Computed values

HSE06 on r²SCAN geometries run on an extra Rh atom in amorphous La2Si2O7, charge 0, mean over cells (remark: not checked against measurements; a learned potential made the glass) finished: diffusion barrier for 10 Å of travel starting at the global-minimum site = 1.62 eV
DD-PBE0 on r²SCAN geometries run on single interstitial W atom in a-GeSe, charge q = +1, average of all cells (remark: not checked against measurements; a learned potential made the glass; a saddle is unconfirmed; a lower path may be missing) finished: diffusion barrier for 10 Å of travel starting at the global-minimum site = 4.13 eV
HSE06 on r²SCAN geometries run on single interstitial Nb atom in a-Si3N4, charge q = 0, average of all cells (remark: not checked against measurements; a learned potential made the glass; an electronic state is unsure; the guest binds to a flaw of the glass in some cells; a lower path may be missing) finished: diffusion barrier for 10 Å of travel starting at the global-minimum site = 4.87 eV
r²SCAN+rVV10 on r²SCAN geometries run on an extra Sr atom in hydrogenated amorphous silicon carbide (SiC:H) with 42% H, charge 0, mean over cells (remark: not checked against measurements; the glass is a bond-switching model; a lower path may be missing; charge or spin leaves the guest in some cells) finished: diffusion barrier for 10 Å of travel starting at the global-minimum site = 2.76 eV
DD-PBE0 on r²SCAN geometries run on single interstitial La atom in a-Zr2Al2O7, charge q = +3, average of all cells (remark: not checked against measurements; a learned potential made the glass; a lower path may be missing) finished: diffusion barrier for 10 Å of travel starting at the global-minimum site = 5.95 eV
r2SCAN run on an extra W atom in organosilicate glass (SiCOH) with one methyl group to three Si, charge 0, mean over cells (remark: not checked against measurements; the glass is a bond-switching model; an electronic state is unsure; a saddle is unconfirmed; a lower path may be missing) finished: diffusion barrier for 10 Å of travel starting at the global-minimum site = 3.65 eV
HSE06 on r²SCAN geometries run on single interstitial Rh atom in a-La2O3, charge q = +1, average of all cells (remark: not checked against measurements; a learned potential made the glass; a lower path may be missing; the glass settles at the lowest site, which raises the barrier; an electronic state is unsure) finished: diffusion barrier for 10 Å of travel starting at the global-minimum site = 2.84 eV
HSE06 on r²SCAN geometries run on an extra Ni atom in amorphous Zn2SiO4, charge +2, mean over cells (remark: not checked against measurements; a learned potential made the glass) finished: diffusion barrier for 10 Å of travel starting at the global-minimum site = 2.50 eV
r2SCAN run on single Ni atom inserted into the a-Si:H network at 10 at.% H, charge q = 0, average of all cells (remark: not checked against measurements; a learned potential made the glass; a saddle is unconfirmed) finished: diffusion barrier for 10 Å of travel starting at the global-minimum site = 1.24 eV
PBEsol on r²SCAN geometries run on single Ti impurity in OSG (SiCOH) with a CH3/Si ratio of 1, charge q = 0, average of all cells (remark: not checked against measurements; the glass is a bond-switching model; a saddle is unconfirmed; an electronic state is unsure; a lower path may be missing; charge or spin leaves the guest in some cells) finished: diffusion barrier for 10 Å of travel starting at the global-minimum site = 3.84 eV
r2SCAN run on single interstitial La atom in a-SrTiO3, charge q = +3, average of all cells (remark: not checked against measurements; a learned potential made the glass; a lower path may be missing) finished: diffusion barrier for 10 Å of travel starting at the global-minimum site = 4.50 eV
HSE06 on r²SCAN geometries run on single W atom inserted into an organosilicate glass network (SiCOH) with a 2:3 ratio of methyl groups to Si atoms, charge q = +1, average of all cells (remark: not checked against measurements; the glass is a bond-switching model; a saddle is unconfirmed; a lower path may be missing) finished: diffusion barrier for 10 Å of travel starting at the global-minimum site = 3.26 eV
r²SCAN+rVV10 on r²SCAN geometries run on single interstitial Au atom in a-Si2N2O, charge q = 0, average of all cells (remark: not checked against measurements; a learned potential made the glass; charge or spin leaves the guest in some cells; a lower path may be missing) finished: diffusion barrier for 10 Å of travel starting at the global-minimum site = 2.40 eV
DD-PBE0 on r²SCAN geometries run on borosilicate glass with 4 B per 15 Si and one extra Al atom, charge q = +1, average of all cells (remark: not checked against measurements; the glass is a bond-switching model) finished: diffusion barrier for 10 Å of travel starting at the global-minimum site = 2.46 eV
HSE06 on r²SCAN geometries run on single interstitial Co atom in a-Hf2Si2O5N2, charge q = 0, average of all cells (remark: not checked against measurements; a learned potential made the glass) finished: diffusion barrier for 10 Å of travel starting at the global-minimum site = 1.88 eV
PBEsol on r²SCAN geometries run on single interstitial La atom in a-La2Si2O7, charge q = +3, average of all cells (remark: not checked against measurements; a learned potential made the glass) finished: diffusion barrier for 10 Å of travel starting at the global-minimum site = 3.84 eV